First-principles data

* V_O–S complex near the m-HfO2(001)/a-SiO2 interface, d = 0.2 Å from interface 1 into m-HfO2: TASK (remark: one site in one model; a metastable level in HSE06; the defect moves or rebonds away from this site; includes a wider rearrangement of the stack; the same calculation in HSE06 missed its lab check) defect level (+2/+1) measured from the valence band edge of monoclinic HfO2 2.43 eV, defect level (+1/0) measured from the valence band edge of monoclinic HfO2 0.96 eV